First-principles data

GaAs, defect pair of H in an interstitial position and Si incorporated on the Ga sublattice, charge +1, spin 1/2, about C3v symmetry, nucleus: As with 4 Ga at 2.44 to 2.45 Å, 8.5 Å from the atom with the most spin, mean of 3 alike | HSE06 (remark: this charge is never the stable one; the isotropic part lacks core polarization; in a test radical the isotropic part was over 25% off the all-electron value) | A_iso(⁷⁵As) 14.7 MHz | axial component T of the As-75 hyperfine tensor (A∥ = a_iso + 2T) 2.28 MHz